Relaxed structures from a DFT study of Al(N(CH3)2)2Cl adsorbed on Al/Cu-terminated η2-CuAl(001) (axes b < c < a)

They can include metastable forms and reference structures, such as a clean host or a free molecule. Learned potentials proposed many of the starting structures, and made any amorphous part.

A slab (Al61C4ClCu55H12N2), relaxed in rev-vdW-DF2 with the first 80 atoms held:
135
Lattice="11.861 0 0 -5.7262 10.3872 0 0 0 30" pbc="T T F"
Al 3.222 1.439 6
Cu 5.719 1.651 6.026
Al -0.295 3.516 6
Cu 2.202 3.728 6.026
Al 8.048 5.594 6
Cu -1.315 5.806 6.026
Al 4.531 7.671 6
Cu 7.028 7.883 6.026
Al 1.013 9.749 6
Cu 3.511 9.961 6.026
Al 8.217 1.863 6.053
Al 4.699 3.94 6.053
Al 1.182 6.018 6.053
Al -2.335 8.095 6.053
Al 6.008 10.173 6.053
Cu 1.074 1.818 7.314
Cu 9.417 3.895 7.314
Cu 5.9 5.973 7.314
Cu 2.382 8.05 7.314
Cu -1.135 10.128 7.314
Cu 10.333 1.429 7.399
Cu 6.815 3.507 7.399
Cu 3.298 5.584 7.399
Cu -0.219 7.662 7.399
Cu -3.737 9.739 7.399
Al 5.745 1.694 8.638
Al 2.228 3.772 8.638
Al -1.29 5.849 8.638
Al 7.054 7.926 8.638
Al 3.536 10.004 8.638
Al 2.954 0.985 8.86
Al -0.563 3.063 8.86
Al 7.78 5.14 8.86
Al 4.263 7.217 8.86
Al 0.745 9.295 8.86
Al 0.163 0.276 9.083
Al 8.507 2.353 9.083
Al 4.989 4.431 9.083
Al 1.472 6.508 9.083
Al -2.046 8.586 9.083
Cu 7.436 0.541 10.321
Cu 3.919 2.618 10.321
Cu 0.401 4.696 10.321
Cu -3.116 6.773 10.321
Cu 5.227 8.851 10.321
Cu 4.834 0.152 10.406
Cu 1.317 2.229 10.406
Cu -2.201 4.307 10.406
Cu 6.143 6.384 10.406
Cu 2.625 8.462 10.406
Al 9.552 0.107 11.668
Cu 0.189 0.319 11.694
Al 2.686 0.531 11.72
Al 6.035 2.185 11.668
Cu 8.532 2.397 11.694
Al -0.832 2.608 11.72
Al 2.517 4.262 11.668
Cu 5.015 4.474 11.694
Al 7.512 4.686 11.72
Al -1 6.34 11.668
Cu 1.497 6.551 11.694
Al 3.995 6.763 11.72
Al -4.518 8.417 11.668
Cu -2.02 8.629 11.694
Al 0.477 8.841 11.72
Cu 7.404 0.486 12.982
Cu 3.886 2.564 12.982
Cu 0.369 4.641 12.982
Cu -3.148 6.718 12.982
Cu 5.195 8.796 12.982
Cu 4.802 0.097 13.067
Cu 1.284 2.175 13.067
Cu -2.233 4.252 13.067
Cu 6.111 6.33 13.067
Cu 2.593 8.407 13.067
Al 0.214 0.362 14.305
Al 8.557 2.44 14.305
Al 5.04 4.517 14.305
Al 1.523 6.595 14.305
Al -1.995 8.672 14.305
Al 5.792 1.767 14.536
Al 2.291 3.844 14.503
Al 7.101 7.992 14.527
Al 3.585 10.087 14.521
Al -1.284 5.894 14.568
Al 7.772 5.18 14.71
Al 2.984 1.042 14.755
Al -0.514 3.093 14.771
Al 4.29 7.272 14.761
Al 0.778 9.352 14.766
Cu 10.22 1.315 16.078
Cu 6.777 3.341 16.096
Cu 0.634 5.128 16.119
Cu 3.221 5.432 16.078
Cu -0.3 7.512 16.081
Cu -3.823 9.609 16.064
Cu 7.707 0.987 16.198
Cu 4.181 3.056 16.181
Cu -2.83 7.216 16.188
Cu 5.495 9.287 16.176
Al 0.563 1.003 17.132
Al 5.455 5.142 17.085
Al 1.915 7.233 17.081
Al -1.622 9.314 17.108
Cu 7.931 5.269 17.168
Cu 3.033 1.148 17.259
Al 5.514 1.309 17.307
Cu -0.469 3.222 17.274
Al 1.976 3.387 17.292
Cu 4.378 7.358 17.267
Al 6.854 7.517 17.291
Cu 0.837 9.45 17.269
Al 3.312 9.595 17.266
Al 8.884 2.973 17.501
Al -1.475 5.531 17.51
H 0.946 5.563 19.406
H 9.976 0.902 19.532
N 8.93 2.761 19.508
Al -1.157 3.648 19.537
N -1.184 5.634 19.492
H 0.255 7.197 19.674
H 8.207 0.774 19.79
H 7.549 4.351 19.804
H -3.214 6.131 19.899
C 0.149 6.125 19.92
C 9.105 1.376 20.013
H 6.891 2.73 20.123
H -2.065 7.469 20.119
C 7.789 3.366 20.228
C -2.207 6.381 20.256
H 0.284 5.99 21.005
H 9.279 1.377 21.101
H 8.013 3.474 21.304
H -2.132 6.156 21.334
Cl -0.22 3.1 21.402

A slab (Al61C4ClCu55H12N2), relaxed in rev-vdW-DF2 with the first 80 atoms held:
135
Lattice="11.861 0 0 -5.7262 10.3872 0 0 0 30" pbc="T T F"
Al 3.222 1.439 6
Cu 5.719 1.651 6.026
Al -0.295 3.516 6
Cu 2.202 3.728 6.026
Al 8.048 5.594 6
Cu -1.315 5.806 6.026
Al 4.531 7.671 6
Cu 7.028 7.883 6.026
Al 1.013 9.749 6
Cu 3.511 9.961 6.026
Al 8.217 1.863 6.053
Al 4.699 3.94 6.053
Al 1.182 6.018 6.053
Al -2.335 8.095 6.053
Al 6.008 10.173 6.053
Cu 1.074 1.818 7.314
Cu 9.417 3.895 7.314
Cu 5.9 5.973 7.314
Cu 2.382 8.05 7.314
Cu -1.135 10.128 7.314
Cu 10.333 1.429 7.399
Cu 6.815 3.507 7.399
Cu 3.298 5.584 7.399
Cu -0.219 7.662 7.399
Cu -3.737 9.739 7.399
Al 5.745 1.694 8.638
Al 2.228 3.772 8.638
Al -1.29 5.849 8.638
Al 7.054 7.926 8.638
Al 3.536 10.004 8.638
Al 2.954 0.985 8.86
Al -0.563 3.063 8.86
Al 7.78 5.14 8.86
Al 4.263 7.217 8.86
Al 0.745 9.295 8.86
Al 0.163 0.276 9.083
Al 8.507 2.353 9.083
Al 4.989 4.431 9.083
Al 1.472 6.508 9.083
Al -2.046 8.586 9.083
Cu 7.436 0.541 10.321
Cu 3.919 2.618 10.321
Cu 0.401 4.696 10.321
Cu -3.116 6.773 10.321
Cu 5.227 8.851 10.321
Cu 4.834 0.152 10.406
Cu 1.317 2.229 10.406
Cu -2.201 4.307 10.406
Cu 6.143 6.384 10.406
Cu 2.625 8.462 10.406
Al 9.552 0.107 11.668
Cu 0.189 0.319 11.694
Al 2.686 0.531 11.72
Al 6.035 2.185 11.668
Cu 8.532 2.397 11.694
Al -0.832 2.608 11.72
Al 2.517 4.262 11.668
Cu 5.015 4.474 11.694
Al 7.512 4.686 11.72
Al -1 6.34 11.668
Cu 1.497 6.551 11.694
Al 3.995 6.763 11.72
Al -4.518 8.417 11.668
Cu -2.02 8.629 11.694
Al 0.477 8.841 11.72
Cu 7.404 0.486 12.982
Cu 3.886 2.564 12.982
Cu 0.369 4.641 12.982
Cu -3.148 6.718 12.982
Cu 5.195 8.796 12.982
Cu 4.802 0.097 13.067
Cu 1.284 2.175 13.067
Cu -2.233 4.252 13.067
Cu 6.111 6.33 13.067
Cu 2.593 8.407 13.067
Al 0.214 0.362 14.305
Al 8.557 2.44 14.305
Al 5.04 4.517 14.305
Al 1.523 6.595 14.305
Al -1.995 8.672 14.305
Al 5.786 1.757 14.513
Al 2.28 3.86 14.506
Al 7.106 8.015 14.507
Al 3.572 10.07 14.513
Al -1.275 5.875 14.615
Al -0.507 3.074 14.728
Al 7.763 5.195 14.728
Al 0.761 9.321 14.697
Al 2.97 1.024 14.753
Al 4.289 7.25 14.753
Cu 10.246 1.273 16.056
Cu 4.163 3.034 16.142
Cu 6.721 3.355 16.056
Cu 0.633 5.125 16.136
Cu 3.152 5.469 16.115
Cu -2.852 7.183 16.136
Cu -0.293 7.536 16.066
Cu 5.473 9.265 16.142
Cu -3.767 9.556 16.115
Cu 7.696 0.981 16.155
Al 0.58 0.944 17.116
Al 8.942 3.091 17.111
Al 5.373 5.119 17.116
Cu 0.829 9.436 17.149
Al 5.471 1.222 17.223
Cu -0.474 3.186 17.21
Al 1.982 3.347 17.233
Cu 7.845 5.278 17.21
Al 6.8 7.507 17.234
Al 3.256 9.536 17.224
Cu 3.044 1.092 17.254
Cu 4.313 7.348 17.254
Al 1.756 7.109 17.528
Al -1.656 9.124 17.528
Al -1.5 5.494 17.55
H 1.169 4.731 19.509
N 1.302 6.863 19.467
H -3.456 7.468 19.512
N -1.65 8.609 19.467
Al -0.691 6.862 19.561
H 2.822 5.387 19.76
H -3.674 9.233 19.764
H 1.75 8.902 19.921
H -0.077 9.982 19.917
C 1.75 5.538 19.984
C -3.027 8.366 19.986
H 4.018 0.187 20.309
H 3.054 7.755 20.309
C 1.959 7.897 20.312
C -1.058 9.682 20.311
H 1.595 5.476 21.071
H -3.004 8.199 21.074
H -0.944 9.328 21.349
H 1.594 7.824 21.351
Cl -1.024 6.298 21.644

A slab (Al61C4ClCu55H12N2), relaxed in rev-vdW-DF2 with the first 80 atoms held:
135
Lattice="11.861 0 0 -5.7262 10.3872 0 0 0 30" pbc="T T F"
Al 3.222 1.439 6
Cu 5.719 1.651 6.026
Al -0.295 3.516 6
Cu 2.202 3.728 6.026
Al 8.048 5.594 6
Cu -1.315 5.806 6.026
Al 4.531 7.671 6
Cu 7.028 7.883 6.026
Al 1.013 9.749 6
Cu 3.511 9.961 6.026
Al 8.217 1.863 6.053
Al 4.699 3.94 6.053
Al 1.182 6.018 6.053
Al -2.335 8.095 6.053
Al 6.008 10.173 6.053
Cu 1.074 1.818 7.314
Cu 9.417 3.895 7.314
Cu 5.9 5.973 7.314
Cu 2.382 8.05 7.314
Cu -1.135 10.128 7.314
Cu 10.333 1.429 7.399
Cu 6.815 3.507 7.399
Cu 3.298 5.584 7.399
Cu -0.219 7.662 7.399
Cu -3.737 9.739 7.399
Al 5.745 1.694 8.638
Al 2.228 3.772 8.638
Al -1.29 5.849 8.638
Al 7.054 7.926 8.638
Al 3.536 10.004 8.638
Al 2.954 0.985 8.86
Al -0.563 3.063 8.86
Al 7.78 5.14 8.86
Al 4.263 7.217 8.86
Al 0.745 9.295 8.86
Al 0.163 0.276 9.083
Al 8.507 2.353 9.083
Al 4.989 4.431 9.083
Al 1.472 6.508 9.083
Al -2.046 8.586 9.083
Cu 7.436 0.541 10.321
Cu 3.919 2.618 10.321
Cu 0.401 4.696 10.321
Cu -3.116 6.773 10.321
Cu 5.227 8.851 10.321
Cu 4.834 0.152 10.406
Cu 1.317 2.229 10.406
Cu -2.201 4.307 10.406
Cu 6.143 6.384 10.406
Cu 2.625 8.462 10.406
Al 9.552 0.107 11.668
Cu 0.189 0.319 11.694
Al 2.686 0.531 11.72
Al 6.035 2.185 11.668
Cu 8.532 2.397 11.694
Al -0.832 2.608 11.72
Al 2.517 4.262 11.668
Cu 5.015 4.474 11.694
Al 7.512 4.686 11.72
Al -1 6.34 11.668
Cu 1.497 6.551 11.694
Al 3.995 6.763 11.72
Al -4.518 8.417 11.668
Cu -2.02 8.629 11.694
Al 0.477 8.841 11.72
Cu 7.404 0.486 12.982
Cu 3.886 2.564 12.982
Cu 0.369 4.641 12.982
Cu -3.148 6.718 12.982
Cu 5.195 8.796 12.982
Cu 4.802 0.097 13.067
Cu 1.284 2.175 13.067
Cu -2.233 4.252 13.067
Cu 6.111 6.33 13.067
Cu 2.593 8.407 13.067
Al 0.214 0.362 14.305
Al 8.557 2.44 14.305
Al 5.04 4.517 14.305
Al 1.523 6.595 14.305
Al -1.995 8.672 14.305
Al 5.781 1.772 14.54
Al 7.105 7.995 14.54
Al 3.573 10.066 14.545
Al 2.263 3.813 14.575
Al -1.271 5.9 14.575
Al 3.005 1.019 14.733
Al -0.536 3.109 14.742
Al 7.785 5.201 14.733
Al 4.298 7.272 14.756
Al 0.776 9.352 14.756
Cu 10.259 1.303 16.039
Cu 6.752 3.378 16.072
Cu 3.222 5.451 16.078
Cu -0.299 7.53 16.078
Cu -3.818 9.621 16.072
Cu 7.711 1.014 16.195
Cu 4.17 3.104 16.232
Cu 0.671 5.151 16.17
Cu -2.812 7.228 16.233
Cu 5.509 9.319 16.195
Al 1.944 7.308 17
Al 0.609 1.068 17.122
Al 8.986 3.126 17.121
Al 5.45 5.186 17.09
Al -1.606 9.354 17.09
Cu 3.042 1.185 17.218
Cu -0.462 3.234 17.226
Cu 7.913 5.313 17.218
Al 5.517 1.348 17.321
Cu 4.386 7.406 17.256
Al 6.861 7.559 17.321
Cu 0.851 9.494 17.256
Al 3.338 9.667 17.343
Al 2.042 3.502 17.559
Al -1.436 5.556 17.559
H 2.383 5.994 19.417
H 0.582 7.058 19.419
Al -0.065 3.905 19.475
N 1.928 3.912 19.534
N -1.021 5.653 19.534
H 3.731 4.973 19.941
H -0.965 7.744 19.939
H 1.929 1.826 20.02
H 9.014 4.645 20.02
C 2.637 5.113 20.021
C -0.313 6.855 20.021
H 3.518 2.629 20.148
H -2.913 6.424 20.146
C 2.435 2.754 20.323
C -2.28 5.537 20.323
H 2.389 5.314 21.078
H -0.019 6.736 21.079
Cl -0.698 2.832 21.246
H 2.252 2.911 21.397
H -2.054 5.455 21.397

A slab (Al61C4ClCu55H12N2), relaxed in rev-vdW-DF2 with the first 80 atoms held:
135
Lattice="11.861 0 0 -5.7262 10.3872 0 0 0 30" pbc="T T F"
Al 3.222 1.439 6
Cu 5.719 1.651 6.026
Al -0.295 3.516 6
Cu 2.202 3.728 6.026
Al 8.048 5.594 6
Cu -1.315 5.806 6.026
Al 4.531 7.671 6
Cu 7.028 7.883 6.026
Al 1.013 9.749 6
Cu 3.511 9.961 6.026
Al 8.217 1.863 6.053
Al 4.699 3.94 6.053
Al 1.182 6.018 6.053
Al -2.335 8.095 6.053
Al 6.008 10.173 6.053
Cu 1.074 1.818 7.314
Cu 9.417 3.895 7.314
Cu 5.9 5.973 7.314
Cu 2.382 8.05 7.314
Cu -1.135 10.128 7.314
Cu 10.333 1.429 7.399
Cu 6.815 3.507 7.399
Cu 3.298 5.584 7.399
Cu -0.219 7.662 7.399
Cu -3.737 9.739 7.399
Al 5.745 1.694 8.638
Al 2.228 3.772 8.638
Al -1.29 5.849 8.638
Al 7.054 7.926 8.638
Al 3.536 10.004 8.638
Al 2.954 0.985 8.86
Al -0.563 3.063 8.86
Al 7.78 5.14 8.86
Al 4.263 7.217 8.86
Al 0.745 9.295 8.86
Al 0.163 0.276 9.083
Al 8.507 2.353 9.083
Al 4.989 4.431 9.083
Al 1.472 6.508 9.083
Al -2.046 8.586 9.083
Cu 7.436 0.541 10.321
Cu 3.919 2.618 10.321
Cu 0.401 4.696 10.321
Cu -3.116 6.773 10.321
Cu 5.227 8.851 10.321
Cu 4.834 0.152 10.406
Cu 1.317 2.229 10.406
Cu -2.201 4.307 10.406
Cu 6.143 6.384 10.406
Cu 2.625 8.462 10.406
Al 9.552 0.107 11.668
Cu 0.189 0.319 11.694
Al 2.686 0.531 11.72
Al 6.035 2.185 11.668
Cu 8.532 2.397 11.694
Al -0.832 2.608 11.72
Al 2.517 4.262 11.668
Cu 5.015 4.474 11.694
Al 7.512 4.686 11.72
Al -1 6.34 11.668
Cu 1.497 6.551 11.694
Al 3.995 6.763 11.72
Al -4.518 8.417 11.668
Cu -2.02 8.629 11.694
Al 0.477 8.841 11.72
Cu 7.404 0.486 12.982
Cu 3.886 2.564 12.982
Cu 0.369 4.641 12.982
Cu -3.148 6.718 12.982
Cu 5.195 8.796 12.982
Cu 4.802 0.097 13.067
Cu 1.284 2.175 13.067
Cu -2.233 4.252 13.067
Cu 6.111 6.33 13.067
Cu 2.593 8.407 13.067
Al 0.214 0.362 14.305
Al 8.557 2.44 14.305
Al 5.04 4.517 14.305
Al 1.523 6.595 14.305
Al -1.995 8.672 14.305
Al 5.785 1.762 14.527
Al 2.257 3.841 14.532
Al 3.583 10.063 14.532
Al -1.303 5.926 14.602
Al 7.127 7.952 14.602
Al 2.986 1.03 14.736
Al -0.515 3.099 14.736
Al 7.798 5.17 14.704
Al 4.272 7.278 14.736
Al 0.769 9.344 14.736
Cu 10.268 1.289 16.053
Cu 6.739 3.377 16.053
Cu 3.207 5.459 16.053
Cu -0.312 7.554 16.096
Cu -3.785 9.605 16.096
Cu 7.726 1.001 16.164
Cu 4.182 3.094 16.164
Cu 0.632 5.154 16.182
Cu 5.517 9.274 16.182
Cu -2.806 7.297 16.455
Al 0.614 1.008 17.082
Al 8.96 3.103 17.082
Al 5.427 5.19 17.083
Al 1.895 7.256 17.082
Cu 3.059 1.204 17.218
Cu -0.445 3.191 17.237
Cu 7.878 5.306 17.175
Cu 4.319 7.383 17.237
Cu 0.887 9.492 17.218
Al 5.541 1.348 17.281
Al 2.001 3.432 17.321
Al -1.572 9.386 17.259
Al 3.349 9.641 17.321
Al -1.452 5.406 17.521
Al 6.745 7.571 17.521
Al -2.767 7.363 18.928
N -1.559 5.944 19.485
H 0.223 7.109 19.503
N 7.269 7.74 19.484
H -4.426 9.863 19.498
Cl -1.714 9.14 19.825
H 8.743 4.543 19.879
H 6.79 5.701 19.883
H 0.411 5.421 20.072
C -0.252 6.305 20.08
C -4.903 9.061 20.076
H 5.864 9.217 20.068
H -1.487 3.99 20.333
C -2.158 4.866 20.307
C 6.613 6.699 20.309
H 5.521 6.865 20.336
H -0.375 6.652 21.12
H -4.54 9.123 21.116
H -2.321 5.218 21.341
H 7.001 6.727 21.343

A slab (Al61C4ClCu55H12N2), relaxed in rev-vdW-DF2 with the first 80 atoms held:
135
Lattice="11.861 0 0 -5.7262 10.3872 0 0 0 30" pbc="T T F"
Al 3.222 1.439 6
Cu 5.719 1.651 6.026
Al -0.295 3.516 6
Cu 2.202 3.728 6.026
Al 8.048 5.594 6
Cu -1.315 5.806 6.026
Al 4.531 7.671 6
Cu 7.028 7.883 6.026
Al 1.013 9.749 6
Cu 3.511 9.961 6.026
Al 8.217 1.863 6.053
Al 4.699 3.94 6.053
Al 1.182 6.018 6.053
Al -2.335 8.095 6.053
Al 6.008 10.173 6.053
Cu 1.074 1.818 7.314
Cu 9.417 3.895 7.314
Cu 5.9 5.973 7.314
Cu 2.382 8.05 7.314
Cu -1.135 10.128 7.314
Cu 10.333 1.429 7.399
Cu 6.815 3.507 7.399
Cu 3.298 5.584 7.399
Cu -0.219 7.662 7.399
Cu -3.737 9.739 7.399
Al 5.745 1.694 8.638
Al 2.228 3.772 8.638
Al -1.29 5.849 8.638
Al 7.054 7.926 8.638
Al 3.536 10.004 8.638
Al 2.954 0.985 8.86
Al -0.563 3.063 8.86
Al 7.78 5.14 8.86
Al 4.263 7.217 8.86
Al 0.745 9.295 8.86
Al 0.163 0.276 9.083
Al 8.507 2.353 9.083
Al 4.989 4.431 9.083
Al 1.472 6.508 9.083
Al -2.046 8.586 9.083
Cu 7.436 0.541 10.321
Cu 3.919 2.618 10.321
Cu 0.401 4.696 10.321
Cu -3.116 6.773 10.321
Cu 5.227 8.851 10.321
Cu 4.834 0.152 10.406
Cu 1.317 2.229 10.406
Cu -2.201 4.307 10.406
Cu 6.143 6.384 10.406
Cu 2.625 8.462 10.406
Al 9.552 0.107 11.668
Cu 0.189 0.319 11.694
Al 2.686 0.531 11.72
Al 6.035 2.185 11.668
Cu 8.532 2.397 11.694
Al -0.832 2.608 11.72
Al 2.517 4.262 11.668
Cu 5.015 4.474 11.694
Al 7.512 4.686 11.72
Al -1 6.34 11.668
Cu 1.497 6.551 11.694
Al 3.995 6.763 11.72
Al -4.518 8.417 11.668
Cu -2.02 8.629 11.694
Al 0.477 8.841 11.72
Cu 7.404 0.486 12.982
Cu 3.886 2.564 12.982
Cu 0.369 4.641 12.982
Cu -3.148 6.718 12.982
Cu 5.195 8.796 12.982
Cu 4.802 0.097 13.067
Cu 1.284 2.175 13.067
Cu -2.233 4.252 13.067
Cu 6.111 6.33 13.067
Cu 2.593 8.407 13.067
Al 0.214 0.362 14.305
Al 8.557 2.44 14.305
Al 5.04 4.517 14.305
Al 1.523 6.595 14.305
Al -1.995 8.672 14.305
Al 2.28 3.847 14.52
Al -1.26 5.906 14.533
Al 7.094 7.992 14.541
Al 3.575 10.062 14.531
Al 5.78 1.763 14.557
Al -0.538 3.114 14.743
Al 4.297 7.254 14.724
Al 0.783 9.314 14.706
Al 2.964 1.079 14.811
Al 7.796 5.181 14.762
Cu 7.694 0.978 16.144
Cu 10.256 1.291 16.054
Cu 6.675 3.387 16.147
Cu 3.256 5.429 16.054
Cu -0.315 7.513 16.056
Cu -3.816 9.616 16.09
Cu 4.206 3.042 16.199
Cu 0.657 5.13 16.17
Cu -2.87 7.221 16.193
Cu 5.496 9.298 16.171
Al 1.913 7.218 17.048
Al 0.579 0.989 17.148
Al 8.93 3.093 17.053
Al -1.595 9.353 17.085
Cu 4.35 7.389 17.197
Cu 0.869 9.407 17.173
Cu -0.486 3.219 17.253
Al 1.969 3.366 17.273
Cu 7.836 5.294 17.264
Al -1.531 5.466 17.309
Al 6.777 7.483 17.279
Al 3.311 9.635 17.306
Cu 3.069 1.186 17.374
Al 5.623 1.262 17.463
Al 5.283 5.062 17.52
Al 4.087 2.721 19.308
H 2.609 5.152 19.257
N 5.682 1.576 19.438
H 7.38 2.858 19.355
N 4.683 4.605 19.398
H 3.709 6.485 19.704
H 7.725 1.177 19.831
C 3.507 5.407 19.843
C 7.003 2.007 19.939
H -1.393 10.364 19.905
H 6.741 4.587 20.006
H 0.343 9.935 19.983
C 5.329 0.341 20.194
C 5.766 4.925 20.372
H 5.827 6.019 20.501
H 3.292 5.204 20.904
H 6.955 2.289 21.004
Cl 2.963 2.425 21.142
H 5.316 0.556 21.274
H 5.558 4.471 21.356
